Calculated properties

ωB97X-D3(BJ) gives the gas-phase abstraction Ir(cod)Cp + OH → Ir(cyclo[CH2CH2CHCHCH2CHCHCH])Cp + H2O (cod: 1,5-cyclooctadiene) a S(TS) − S(separated reactants) at 298 K and 1 bar on the doublet spin surface of -143.6 J/(mol K) and a zero-point vibrational energy contribution to the enthalpy of activation from separated reactants along the doublet path of -1.5 kJ/mol.

ωB97X-D3(BJ) gives the gas-phase reaction Hf(CH3)2Cp2 + Si(NH2)4 → Hf(CH3)2(NH2)Cp + Si(NH2)3(cyclo[CHCHCHCHCH]) (second reactant: a molecular model of an amino group; surface modeled: silicon nitride) (remark: another of the model's groups binds in the highest saddle, which may lie too low) a Δ‡S at 298 K and 1 bar (singlet PES, referenced to separated reactants) of -193.9 J/(mol K) and a ZPVE term in the enthalpy barrier for the singlet channel with respect to infinitely separated reactants of 7.2 kJ/mol.

ωB97X-D3(BJ) gives the ligand-exchange pathway from SiHCl$_3$ + BBr$_3$ to SiHBrCl$_2$ + BBr$_2$Cl in the gas phase a Δ‡S at 298 K and 1 bar (singlet PES, referenced to separated reactants) of -173.5 J/(mol K) and a ZPVE term in the enthalpy barrier for the singlet channel with respect to infinitely separated reactants of 1.6 kJ/mol.

ωB97X-D3(BJ) gives Rh(acac) + HF → RhH(acac)F (oxidative addition, gas phase) (acac: acetylacetonate) (remark: a ground state's spin is unsure) a transition-state entropy relative to the separated reactants at 298 K and 1 bar for the triplet pathway of -130.1 J/(mol K) and a ZPE term in the triplet-channel enthalpy barrier referenced to infinitely separated reactants of -5.3 kJ/mol.

ωB97X-D3(BJ) predicts that the gas-phase oxidative addition IrCl(CO)3 + HI → IrHClI(CO)3 has a Δ‡S at 298 K and 1 bar (singlet PES, referenced to separated reactants) of -155.4 J/(mol K) and a ZPVE term in the enthalpy barrier for the singlet channel with respect to infinitely separated reactants of 4.1 kJ/mol.

ωB97X-D3(BJ) predicts that the bimolecular gas-phase insertion step SiF$_2$ + NiCl$_2$ → Ni(SiClF$_2$)Cl (remark: spin-contaminated) has a Δ‡S at 298 K and 1 bar (singlet PES, referenced to separated reactants) of -153.4 J/(mol K) and a ZPVE term in the enthalpy barrier for the singlet channel with respect to infinitely separated reactants of 2.3 kJ/mol.

ωB97X-D3(BJ) gives the gas-phase protolysis Ru(Me-amd)2(CO)2 + H2O2 → Ru(Me-amd)(OOH)(CO)2 + HMe-amd (HMe-amd: N,N'-dimethylacetamidine, Me-amd: N,N'-dimethylacetamidinate) a Δ‡S at 298 K and 1 bar (singlet PES, referenced to separated reactants) of -189.6 J/(mol K) and a ZPVE term in the enthalpy barrier for the singlet channel with respect to infinitely separated reactants of 7.5 kJ/mol.

ωB97X-D3(BJ) (ωB97X-V for some structures) gives the gas-phase silylation reaction NiCl$_2$ + SiH$_2$Cl$_2$ → Ni(SiHCl$_2$)Cl + HCl a Δ‡S at 298 K and 1 bar (singlet PES, referenced to separated reactants) of -149.6 J/(mol K) and a ZPVE term in the enthalpy barrier for the singlet channel with respect to infinitely separated reactants of -4.2 kJ/mol.